Calculated properties

r2SCAN gives Co2TaAl (P63/mmc, no. 194) a net transport spin polarization along the majority-spin direction of 0.00 %, a smallest principal plasma frequency of 0.77 eV, a largest principal plasma frequency of 0.79 eV, a resistivity–mean free path product of 164.1 10⁻¹⁶ Ω m², a ρ × λ (best axis) of 153.6 10⁻¹⁶ Ω m² and a resistivity × electron MFP, worst axis of 169.9 10⁻¹⁶ Ω m².

HSE06 predicts that Y4N3F3 (I213, no. 199) has a theoretical smallest direct band-gap energy Eg,dir of 3.35 eV and a theoretical band gap with SOC of 3.22 eV.

r2SCAN+rVV10 gives Ag8PbMg25In6Te40 (P-4) a bulk modulus B0 of 40 GPa.

HSE06 predicts that CuAlGeSiP4 (Pc) has a theoretical smallest direct band-gap energy Eg,dir of 1.19 eV and a theoretical band gap with SOC of 0.98 eV.

r2SCAN gives CuBe7Zn4 (R-3m, no. 166) a bulk modulus B0 of 124 GPa.

r2SCAN gives spinel cobalt dioxide a mass density of 4.98 g/cm³, a cohesive energy of the solid of 4.44 eV atom⁻¹ and an electronic density of states at the Fermi level N(EF) of 0.66 per eV per atom.

GW (G0W0 from r2SCAN) predicts that palladium(II) disulfate (Cmcm, no. 63) has a theoretical band gap of 3.11 eV.

r2SCAN gives Hf2Ag2N (R-3m, no. 166) a mass density of 11.79 g/cm³, a signed distance to the hull of all other phases (positive above) of 112 meV atom⁻¹, a cohesive energy of the solid of 5.36 eV atom⁻¹ and an electronic density of states at the Fermi level N(EF) of 0.74 per eV per atom.

r2SCAN gives Ni8Ir15Au4 (C2/m, no. 12) a volume per atom of 13.8 Å^3/atom.

r2SCAN gives LaGa5Sn (P4/nmm, no. 129) a volume per atom of 22.0 Å^3/atom.

r2SCAN gives Ce6MgN8 (Fm-3m, no. 225) a volume per atom of 15.8 Å^3/atom.

r2SCANh gives Ga2Ge2O7 (P21/c, no. 14) a volume per atom of 11.8 Å^3/atom.

r2SCAN gives Fe10Si3Te3 (P21/m, no. 11) (remark: the magnetic order is undecided) a site magnetic moment (max.) of 2.99 μ_B, a Js of 0.00 T, a spin polarization ratio at the Fermi energy (absolute value) of 0.00 % and an energy of the lowest non-ferromagnetic order relative to the ferromagnetic state of -2 meV per magnetic atom.

r2SCAN predicts that Zr3PdBi7 (Pnma, no. 62) has a mass density of 10.70 g/cm³, a cohesive energy of the solid of 3.71 eV atom⁻¹ and an electronic density of states at the Fermi level N(EF) of 0.34 per eV per atom.

r2SCAN+D4 gives BiRh2Te3 (P-3m1, no. 164) a formation enthalpy of -0.39 eV atom⁻¹.

HSE06+D3 gives cadmium titanate (Pnma, no. 62) a formation enthalpy of -2.39 eV atom⁻¹. Experiment gives CdTiO3 (phase not stated) a formation enthalpy of -1231.8 kJ/mol (298 K).

r2SCAN predicts that Fe3Hg (P42/mcm) has a volume per atom of 14.3 Å^3/atom.

rev-vdW-DF2 gives KSb4I12Br7Cl24 (P1, no. 1) a formation enthalpy of -0.52 eV atom⁻¹.

RPA on RPBE's orbitals, for r2SCAN's lowest face predicts that HfZnGaAl (Pmmm, no. 47) has a γ_RPA of 1.57 J/m2.

r2SCAN gives Ni2ZrAl (Fm-3m, no. 225) a mass density of 6.95 g/cm³, a signed distance to the hull of all other phases (positive above) of 31 meV atom⁻¹, a cohesive energy of the solid of 5.25 eV atom⁻¹ and an electronic density of states at the Fermi level N(EF) of 0.78 per eV per atom.

r2SCAN predicts that Zn23N16 (100) (P1, no. 1) has a surface energy σ of 1.01 J/m2.

r2SCAN+rVV10 predicts that Si2C2O3F6 (P321, no. 150) has a mass density of 2.17 g/cm³, a signed distance to the hull of all other phases (positive above) of 512 meV atom⁻¹ and a cohesive energy of the solid of 5.12 eV atom⁻¹.

r2SCAN+rVV10 gives MnIrBi4 (P21212) a site magnetic moment (max.) of 3.77 μ_B, a Js of 0.25 T, a spin polarization ratio at the Fermi energy (absolute value) of 30 % and an energy of the lowest non-ferromagnetic order relative to the ferromagnetic state of 13 meV per magnetic atom.

r2SCAN gives orthorhombic calcium zirconate (Pnma, no. 62) a mass density of 4.62 g/cm³ and a cohesive energy of the solid of 6.85 eV atom⁻¹. Experimentally, CaZrO3 (Pnma) has a density of 4.621 g/cm³ (perovskite type, X-ray cell volume).